BaCuAsS4 (I-4)
functional: r2SCAN+rVV10
bulk modulus divided by modulus of rigidity: 2.55
longitudinal sound velocity v_L: 3.71 km s⁻¹
transverse sound velocity: 1.88 km s⁻¹
mean sound velocity v_m: 2.11 km s⁻¹
θ_D: 211 K
amorphous limit of the lattice thermal conductivity: 0.47 W/m-K